Calculated properties

Q: What does PBEsol give for BaAgSF [P4/nmm]?
A: The calculated width of the largest electronic gap close to EF is 1.457 eV and the calculated HOMO-LUMO gap is 1.457 eV.

Task: estimate the HSE06 result for the (11-20) surface of Na5HCl4 [R-3m] (3.9 Å film).
Answer: calculated bandgap 4.33 eV

Q: What does LDA give for tetragonal Ti2Co2Al [P4/mbm]?
A: The DOS near EF (about ±0.2 eV) is 0.841 states/eV per atom.

Task: estimate the r2SCAN result for orthorhombic TiRu4Ge3 [Pmmm].
Answer: density 10.09 g/cm³, average nearest-neighbor distance 2.601 angstrom, unit-cell parameter a 3.050 angstrom, unit cell dimension b 4.237 angstrom, unit-cell edge length c 8.531 angstrom and mean bond length at the Ge site for 8-fold coordination 2.614 angstrom

Q: What does r2SCAN+D4+SOC give for the tetragonal MgLaZn2In (100) surface [I-4m2] (8.8 Å thick layer)?
A: The calculated bandgap is 0.00 eV.

Q: What does PBEsol+DMFT give for rhombohedral In2PbMnCl6 [R-3]?
A: The long-time d-shell moment in the paramagnet (maximum over sites) is 4.849 μB and the max. instantaneous d moment is 4.864 μB.

Task: estimate the WC result for a Zr_V center in hexagonal V2CS [P6_3/mmc] (1 of 16 replaced).
Answer: DOS near EF (about ±0.4 eV) 0.679 states/eV per atom

Q: What does HSE06 give for tetragonal CsKTe [P4/nmm]?
A: The calculated bandgap is 2.74 eV.

Q: What does r2SCAN+D4+SOC give for the rhombohedral BaSrNCl (11-20) surface [R3m] (15.7 Å thick layer)?
A: The calculated bandgap is 1.29 eV.

Task: estimate the PBEsol result for hexagonal YCo3Ir2 [P6/mmm].
Answer: DOS near EF (about ±0.4 eV) 1.555 states/eV per atom, spin polarization around the Fermi energy -42.06 % and largest atomic spin magnetic moment 1.377 μB

Q: What does PBEsol+DMFT give for a V_Sc^{0} center in tetragonal ScFe2Al4 [I4/mmm] (calculated in a cell of 28 atoms)?
A: The long-time d-shell moment in the paramagnet (maximum over sites) is 1.210 μB and the max. instantaneous d moment is 2.041 μB.

Q: What does PET-OMat-S (machine-learned potential) give for hexagonal HfMoAs [P-62m]?
A: The formation energy per atom is -0.68 eV per atom.

Task: estimate the PBEsol+U result for a (100)-oriented film of YZrAs (thickness t ≈ 8 Å (ordered-cell indices)).
Answer: calculated bandgap 0.00 eV

Q: What does PBEsol give for a Ni_Rh center in tetragonal ScRh2CoB [P4/mmm] (1 of 12 replaced)?
A: The DOS near EF (about ±0.4 eV) is 0.540 states/eV per atom, the spin polarization around the Fermi energy is -40.38 %, the total spin moment per cell is 4.78 μB and the largest atomic spin magnetic moment is 0.739 μB.

Q: What does r2SCAN give for trigonal Mg2Zn4S5Te [P3]?
A: The unit-cell parameter a is 6.881 angstrom and the unit-cell edge length c is 6.427 angstrom.

Q: What does LDA give for a Co_As center in orthorhombic Cu3AsS4 [Pmn2_1] (1 of 4 replaced)?
A: The calculated HOMO-LUMO gap is 0.000 eV.